DFT results

1. Pt₃RhSc₃ (R3̄), Pd_Rh (14-fold site), 1-in-4 replacement: v2-sregTM average DOS within approximately ±0.4 eV of the Fermi level 0.497 states/eV per atom
2. AlCeH₂Ir (P6₃/mmc), N_H, 1-in-12 replacement: DFT (PBEsol) average DOS within approximately ±0.4 eV of the Fermi level 1.529 states/eV per atom, spin polarization around the Fermi energy 27.02 %, highest spin magnetic moment among all atomic sites 0.313 Bohr magnetons